DFT results

| Crystal | Space group | System | Method | Remark | Result |
|---|---|---|---|---|---|
| orthorhombic HfN3TiZr | #44 | - | DFT-LDA | - | density of states within about 0.2 eV of the Fermi level 0.371 states/eV per atom |
| trigonal SnTe4V | #156 | - | PBE+D3(BJ) | - | density of states within about 0.2 eV of the Fermi level 0.740 states/eV per atom; spin polarisation near the Fermi level 52.85 %; largest spin moment on one atom 1.597 μB |
| Hf3N2 | R3m | -0.75% biaxial strain in the (0001) plane | GGA-PBE | - | density of states within about 0.2 eV of the Fermi level 0.560 states/eV per atom; energy relative to the unstrained cell 1.848 meV/atom; mean in-plane stress, positive in tension -2.926 GPa |
| γ-TiAl | P4/mmm | - | WC | - | density of states within about 0.2 eV of the Fermi level 0.911 states/eV per atom; mean Fermi velocity 3.667 10⁵ m/s |
| orthorhombic Hf2NbSi4Ta | #47 | - | vdW-DF-cx | - | volume 16.5 Å³/atom |
| tetragonal La2NiS6Si | #123 | under 10 GPa | DFT-LDA | - | computed band gap 0.00 eV |
| TiRu6Ge3Si3 | P3m1 | - | GGA-PBE | - | density of states within about 0.4 eV of the Fermi level 0.860 states/eV per atom; spin polarisation near the Fermi level -4.24 %; largest spin moment on one atom 0.609 μB |
| hexagonal Cu2HfMgO4 | #187 | - | GGA-PBE | doubtful | density of states within about 0.2 eV of the Fermi level 0.497 states/eV per atom |